Relaxed structures from a DFT study of BeSe (F-43m); in shear on (111) along [-1-12]

They can include metastable forms, forms that only their symmetry keeps from distorting, and reference structures, such as a clean host or a free molecule. Many lattices were held, and may come from another functional.

The crystal (BeSe), relaxed in r2SCAN with its shear strain held at 1.4% and its other strains free:
{"group": "Cm", "cell": {"a": 6.338, "b": 3.648, "c": 3.632, "beta": 124.76}, "sites": [["Be", "2a", 0.4998, 0.5, 0.0001], ["Se", "2a", 0.2502, 0, 0.7499]]}

The crystal (BeSe), relaxed in r2SCAN with its shear strain held at 3.5% and its other strains free:
{"group": "Cm", "cell": {"a": 6.351, "b": 3.64, "c": 3.6, "beta": 123.99}, "sites": [["Be", "2a", 0.4995, 0.5, 0.0002], ["Se", "2a", 0.2505, 0, 0.7498]]}

The crystal (BeSe), relaxed in r2SCAN with its shear strain held at 7% and its other strains free:
{"group": "Cm", "cell": {"a": 6.365, "b": 3.627, "c": 3.548, "beta": 122.62}, "sites": [["Be", "2a", 0.4989, 0.5, 0.0007], ["Se", "2a", 0.2511, 0, 0.7493]]}

The crystal (BeSe), relaxed in r2SCAN with its shear strain held at 10.5% and its other strains free:
{"group": "Cm", "cell": {"a": 6.371, "b": 3.615, "c": 3.501, "beta": 121.13}, "sites": [["Be", "2a", 0.4984, 0.5, 0.0016], ["Se", "2a", 0.2516, 0, 0.7484]]}

The crystal (BeSe), relaxed in r2SCAN with its shear strain held at 14% and its other strains free:
{"group": "Cm", "cell": {"a": 6.367, "b": 3.605, "c": 3.458, "beta": 119.53}, "sites": [["Be", "2a", 0.4978, 0.5, 0.0028], ["Se", "2a", 0.2522, 0, 0.7472]]}

The crystal (BeSe), relaxed in r2SCAN with its shear strain held at 17.5% and its other strains free:
{"group": "Cm", "cell": {"a": 6.354, "b": 3.597, "c": 3.421, "beta": 117.8}, "sites": [["Be", "2a", 0.4971, 0.5, 0.0044], ["Se", "2a", 0.2529, 0, 0.7456]]}

The crystal (BeSe), relaxed in r2SCAN with its shear strain held at 21% and its other strains free:
{"group": "Cm", "cell": {"a": 6.331, "b": 3.59, "c": 3.391, "beta": 115.95}, "sites": [["Be", "2a", 0.4962, 0.5, 0.0059], ["Se", "2a", 0.2538, 0, 0.7441]]}

The crystal (BeSe), relaxed in r2SCAN with its shear strain held at 24.5% and its other strains free:
{"group": "Cm", "cell": {"a": 6.302, "b": 3.585, "c": 3.368, "beta": 114.0}, "sites": [["Be", "2a", 0.4947, 0.5, 0.0067], ["Se", "2a", 0.2553, 0, 0.7433]]}

The crystal (BeSe), relaxed in r2SCAN with its shear strain held at 28% and its other strains free:
{"group": "Cm", "cell": {"a": 6.268, "b": 3.58, "c": 3.359, "beta": 111.92}, "sites": [["Be", "2a", 0.4922, 0.5, 0.0055], ["Se", "2a", 0.2578, 0, 0.7445]]}

The crystal (BeSe), relaxed in r2SCAN with its shear strain held at 31.5% and its other strains free:
{"group": "Cm", "cell": {"a": 6.241, "b": 3.578, "c": 3.407, "beta": 109.56}, "sites": [["Be", "2a", 0.4857, 0.5, 0.9927], ["Se", "2a", 0.2643, 0, 0.7573]]}

The crystal (BeSe), relaxed in r2SCAN with its shear strain held at 30.63% and its other strains free:
{"group": "Cm", "cell": {"a": 6.242, "b": 3.577, "c": 3.373, "beta": 110.24}, "sites": [["Be", "2a", 0.4888, 0.5, 0.0005], ["Se", "2a", 0.2612, 0, 0.7495]]}

The crystal (BeSe), relaxed in r2SCAN with its shear strain held at 29.75% and its other strains free:
{"group": "Cm", "cell": {"a": 6.251, "b": 3.578, "c": 3.367, "beta": 110.81}, "sites": [["Be", "2a", 0.4901, 0.5, 0.0024], ["Se", "2a", 0.2599, 0, 0.7476]]}

The crystal (BeSe), relaxed in PBEsol with its shear strain held at 1.4% and its other strains free:
{"group": "Cm", "cell": {"a": 6.298, "b": 3.625, "c": 3.609, "beta": 124.76}, "sites": [["Be", "2a", 0.4997, 0.5, 0.0001], ["Se", "2a", 0.2503, 0, 0.7499]]}

The crystal (BeSe), relaxed in PBEsol with its shear strain held at 3.5% and its other strains free:
{"group": "Cm", "cell": {"a": 6.311, "b": 3.617, "c": 3.577, "beta": 123.99}, "sites": [["Be", "2a", 0.4994, 0.5, 0.0002], ["Se", "2a", 0.2506, 0, 0.7498]]}

The crystal (BeSe), relaxed in PBEsol with its shear strain held at 7% and its other strains free:
{"group": "Cm", "cell": {"a": 6.325, "b": 3.604, "c": 3.526, "beta": 122.62}, "sites": [["Be", "2a", 0.4987, 0.5, 0.0008], ["Se", "2a", 0.2513, 0, 0.7492]]}

The crystal (BeSe), relaxed in PBEsol with its shear strain held at 10.5% and its other strains free:
{"group": "Cm", "cell": {"a": 6.331, "b": 3.592, "c": 3.479, "beta": 121.14}, "sites": [["Be", "2a", 0.4981, 0.5, 0.0018], ["Se", "2a", 0.2519, 0, 0.7482]]}

The crystal (BeSe), relaxed in PBEsol with its shear strain held at 14% and its other strains free:
{"group": "Cm", "cell": {"a": 6.327, "b": 3.582, "c": 3.436, "beta": 119.54}, "sites": [["Be", "2a", 0.4975, 0.5, 0.0033], ["Se", "2a", 0.2525, 0, 0.7467]]}

The crystal (BeSe), relaxed in PBEsol with its shear strain held at 17.5% and its other strains free:
{"group": "Cm", "cell": {"a": 6.312, "b": 3.573, "c": 3.398, "beta": 117.81}, "sites": [["Be", "2a", 0.4967, 0.5, 0.0051], ["Se", "2a", 0.2533, 0, 0.7449]]}

The crystal (BeSe), relaxed in PBEsol with its shear strain held at 21% and its other strains free:
{"group": "Cm", "cell": {"a": 6.288, "b": 3.566, "c": 3.366, "beta": 115.95}, "sites": [["Be", "2a", 0.4958, 0.5, 0.0071], ["Se", "2a", 0.2542, 0, 0.7429]]}

The crystal (BeSe), relaxed in PBEsol with its shear strain held at 24.5% and its other strains free:
{"group": "Cm", "cell": {"a": 6.256, "b": 3.561, "c": 3.342, "beta": 114.0}, "sites": [["Be", "2a", 0.4945, 0.5, 0.009], ["Se", "2a", 0.2555, 0, 0.741]]}

The crystal (BeSe), relaxed in PBEsol with its shear strain held at 28% and its other strains free:
{"group": "Cm", "cell": {"a": 6.221, "b": 3.557, "c": 3.325, "beta": 111.97}, "sites": [["Be", "2a", 0.4925, 0.5, 0.01], ["Se", "2a", 0.2575, 0, 0.74]]}

The crystal (BeSe), relaxed in PBEsol with its shear strain held at 35% and its other strains free:
{"group": "Cm", "cell": {"a": 6.165, "b": 3.555, "c": 3.36, "beta": 107.62}, "sites": [["Be", "2a", 0.4843, 0.5, 0.9992], ["Se", "2a", 0.2657, 0, 0.7508]]}

The crystal (BeSe), relaxed in PBEsol with its shear strain held at 33.25% and its other strains free:
{"group": "Cm", "cell": {"a": 6.169, "b": 3.554, "c": 3.331, "beta": 108.75}, "sites": [["Be", "2a", 0.4876, 0.5, 0.0061], ["Se", "2a", 0.2624, 0, 0.7439]]}

The crystal (BeSe), relaxed in PBEsol with its shear strain held at 31.5% and its other strains free:
{"group": "Cm", "cell": {"a": 6.184, "b": 3.555, "c": 3.324, "beta": 109.83}, "sites": [["Be", "2a", 0.4896, 0.5, 0.0083], ["Se", "2a", 0.2604, 0, 0.7417]]}

The crystal (BeSe), relaxed in RPBE with its shear strain held at 1.4% and its other strains free:
{"group": "Cm", "cell": {"a": 6.41, "b": 3.69, "c": 3.674, "beta": 124.76}, "sites": [["Be", "2a", 0.4998, 0.5, 0], ["Se", "2a", 0.2502, 0, 0.75]]}

The crystal (BeSe), relaxed in RPBE with its shear strain held at 3.5% and its other strains free:
{"group": "Cm", "cell": {"a": 6.422, "b": 3.683, "c": 3.641, "beta": 123.98}, "sites": [["Be", "2a", 0.4995, 0.5, 0.0002], ["Se", "2a", 0.2505, 0, 0.7498]]}

The crystal (BeSe), relaxed in RPBE with its shear strain held at 7% and its other strains free:
{"group": "Cm", "cell": {"a": 6.435, "b": 3.671, "c": 3.589, "beta": 122.61}, "sites": [["Be", "2a", 0.4989, 0.5, 0.0007], ["Se", "2a", 0.2511, 0, 0.7493]]}

The crystal (BeSe), relaxed in RPBE with its shear strain held at 10.5% and its other strains free:
{"group": "Cm", "cell": {"a": 6.44, "b": 3.66, "c": 3.541, "beta": 121.12}, "sites": [["Be", "2a", 0.4984, 0.5, 0.0015], ["Se", "2a", 0.2516, 0, 0.7485]]}

The crystal (BeSe), relaxed in RPBE with its shear strain held at 14% and its other strains free:
{"group": "Cm", "cell": {"a": 6.436, "b": 3.65, "c": 3.497, "beta": 119.52}, "sites": [["Be", "2a", 0.4978, 0.5, 0.0027], ["Se", "2a", 0.2522, 0, 0.7473]]}

The crystal (BeSe), relaxed in RPBE with its shear strain held at 17.5% and its other strains free:
{"group": "Cm", "cell": {"a": 6.421, "b": 3.642, "c": 3.459, "beta": 117.78}, "sites": [["Be", "2a", 0.4971, 0.5, 0.0041], ["Se", "2a", 0.2529, 0, 0.7459]]}

The crystal (BeSe), relaxed in RPBE with its shear strain held at 21% and its other strains free:
{"group": "Cm", "cell": {"a": 6.398, "b": 3.636, "c": 3.428, "beta": 115.93}, "sites": [["Be", "2a", 0.4961, 0.5, 0.0055], ["Se", "2a", 0.2539, 0, 0.7445]]}

The crystal (BeSe), relaxed in RPBE with its shear strain held at 24.5% and its other strains free:
{"group": "Cm", "cell": {"a": 6.368, "b": 3.631, "c": 3.405, "beta": 113.96}, "sites": [["Be", "2a", 0.4944, 0.5, 0.0061], ["Se", "2a", 0.2556, 0, 0.7439]]}

The crystal (BeSe), relaxed in RPBE with its shear strain held at 29.75% and its other strains free:
{"group": "Cm", "cell": {"a": 6.314, "b": 3.624, "c": 3.408, "beta": 110.74}, "sites": [["Be", "2a", 0.4895, 0.5, 0.0012], ["Se", "2a", 0.2605, 0, 0.7488]]}

The crystal (BeSe), relaxed in RPBE with its shear strain held at 28% and its other strains free:
{"group": "Cm", "cell": {"a": 6.331, "b": 3.626, "c": 3.401, "beta": 111.84}, "sites": [["Be", "2a", 0.4916, 0.5, 0.0039], ["Se", "2a", 0.2584, 0, 0.7461]]}
